rhombohedral CaY8PtTe8 [R-3, no. 148] was studied in r2SCAN+rVV10, where its E_form equals -1.6 eV atom⁻¹.

the (20-21) hexagonal W2OsN surface [P63/mmc, no. 194] was studied in r2SCAN, where its surface energy per unit area equals 3.1 J m⁻².

tetragonal CeCmO4 [P4/mmm, no. 123] was studied in r2SCAN, where its compression modulus equals 183 GPa.

Within PBEsol, rhombohedral ScGe2Te2 [R-3m, no. 166] is found to have a crystallographic density D_x of 5.38 g/cm³, a formation energy with respect to competing phases of 67 meV atom⁻¹ and an electronic density of states at the Fermi level N(E_F) of 0.16 per eV per atom.

As measured, Ti2InN (hexagonal, P63/mmc) has a density of 6.54 g/cm³ (X-ray density). Within r2SCAN, rhombohedral Ti2InN [R-3m, no. 166] is found to have a crystallographic density D_x of 6.32 g/cm³, a cohesion energy of 5.22 eV atom⁻¹ and an electronic density of states at the Fermi level N(E_F) of 0.713 per eV per atom.

cubic Ti4Co9Al3 [Pm-3m, no. 221] was studied in r2SCAN, where its mean atomic volume equals 12 A^3/atom.

type-I clathrate Ba4Zn3Si20 was studied in r2SCAN, where its crystallographic density D_x equals 3.84 g/cm³, its formation energy with respect to competing phases equals -33 meV atom⁻¹, its cohesion energy equals 4.19 eV atom⁻¹ and its electronic density of states at the Fermi level N(E_F) equals 0.13 per eV per atom.

Within r2SCAN, MnIrB [Cmcm] is found to have a crystallographic density D_x of 13.29 g/cm³, a formation energy with respect to competing phases of 134 meV atom⁻¹, a cohesion energy of 5.78 eV atom⁻¹ and an electronic density of states at the Fermi level N(E_F) of 0.63 per eV per atom.